Compound & Symmetry & System & Method & Remark & Result & experimental value \\
\hline
AgGeNS & C2/c & - & r2SCAN meta-GGA & - & shear modulus (VRH average) 10.73 GPa; Young's modulus E in the Hill approximation 29.28 GPa; maximum zone-centre vibrational frequency of the computational cell 899.1 cm⁻¹; VRH Poisson's ratio 0.365; polycrystalline longitudinal elastic wave velocity v$_l$ 3.282 km/s; S-wave velocity of the polycrystalline material 1.514 km/s & - \\
AgGaZn$_5$ & P4/mmm & - & HSE06 hybrid DFT & - & lowest ω$_{opt}$(Γ) (< 0 if imaginary) 60.54 cm⁻¹ & - \\
In & I4/mmm & - & DFT (PBEsol) & - & electronic density of states near the Fermi level (within about 0.2 eV) 0.452 states/eV per atom; mean Fermi speed 15.01 10⁵ m/s; elastic stiffness coefficient c$_{11}$ 42.65 GPa; elastic stiffness coefficient c$_{12}$ 47.91 GPa; elastic stiffness coefficient c$_{13}$ 43.35 GPa; elastic stiffness coefficient c$_{33}$ 44.35 GPa & C11 45.35 GPa (tetragonal, single crystal, 300 K, adiabatic), C12 40.06 GPa (tetragonal, single crystal, 300 K, adiabatic), C13 41.51 GPa (bct, single crystal, 300 K), C33 45.15 GPa (tetragonal, single crystal, 300 K, adiabatic) \\
CdHg$_3$SSe$_2$Te & Cm & - & DFT (PBEsol) & - & S-wave velocity of the polycrystalline material 1.410 km/s; Debye temperature Θ$_D$ from the average sound velocity 153.9 K & - \\
Cd3NCl2I & Pm & - & rVV10 & - & ΔH$_f$ -0.56 eV atom⁻¹ & - \\
CdCu$_2$SnTe$_3$Se & Cm & - & DFT (PBEsol) & - & volume per atom 28.0 Å3/atom & - \\
ZrGaAl & P4/nmm & - & MACE-MPA-0 (machine-learned potential) & - & ΔH$_f$ -0.53 eV atom⁻¹ & - \\
Nb2Ni4Al3Ge3 & I4/mmm & - & r2SCAN+rVV10 & - & electronic density of states near the Fermi level (within about 0.4 eV) 0.316 states/eV per atom & - \\
zirconium germanate (ZrGeO$_4$) & I4$_1$/a & - & mBJ & - & theoretical electronic band gap 5.27 eV & - \\
YAgS2 & C2 & - & mBJ & - & electron effective mass 0.58 m_0 & - \\
Ti$_4$Ga$_3$ & P6/mmm & - & SevenNet-0 (machine-learned potential) & - & shear modulus (VRH average) 44.66 GPa; Young's modulus E in the Hill approximation 119.1 GPa; elastic stiffness coefficient c$_{11}$ 184.6 GPa; elastic stiffness coefficient c$_{12}$ 96.27 GPa; elastic stiffness coefficient c$_{13}$ 84.99 GPa; elastic stiffness coefficient c$_{33}$ 171.1 GPa & - \\
TaSiP & P4/nmm & in the unit cell of TaSiAs & HSE06 hybrid DFT & - & theoretical electronic band gap 0.00 eV & - \\
Zr$_2$VMo & Fm-3m & - & r2SCAN meta-GGA & not the ground state & electronic density of states near the Fermi level (within about 0.2 eV) 1.031 states/eV per atom; mean Fermi speed 4.156 10⁵ m/s; spin polarisation near the Fermi level 11.05 %; maximum site-projected spin moment 2.555 Bohr magnetons & - \\
LaMgAg2In2 & P-3m1 & on the lattice of SrMgAg2In2 & r2SCAN meta-GGA & - & mean nearest-neighbour distance 2.934 Å; average distance from the La site to its 14 nearest neighbors 3.610 Å & - \\
BaIr$_2$Cu & R3m & -3.6% (0001) biaxial strain & r2SCAN+SOC & - & volume per atom 21.5 Å3/atom & - \\
YCuAu$_4$ & R3m & - & r2SCAN meta-GGA & - & 300 K lattice-scattering resistivity in the basal plane 69.97 uOhm cm; ρ$_{ph}$(300 K) along c 79.00 uOhm cm; total EPC strength λ 0.931; mean free path l$_e$ of conduction electrons at 300 K 2.749 nm & - \\